(100)-oriented TiNb7 surface (I4/mmm, no. 139), 6.9 Å film by AM05 (remark: doubtful: it includes the strain energy of another functional's geometry) => surface energy 2.37 J/m2
perovskite YGaO3 (Pnma, no. 62), oxygen-site carbon (4-fold site), 1 in 24 by HSEsol (remark: doubtful: differences from other cells or methods may come from unequal k-meshes, smearings or other settings) => largest spin moment on one atom 0.790 μB
(110)-oriented Ru2RhAl3 surface (P4/mmm, no. 123), 6.3 Å film by r2SCAN => density of states within about 0.2 eV of the Fermi level 0.676 states/eV per atom
GdTiO3 (Pnma), (100) surface, 5.6 Å film by PBEsol+U+SOC (remark: doubtful: it includes the strain energy of another functional's geometry) => surface energy 1.25 J/m2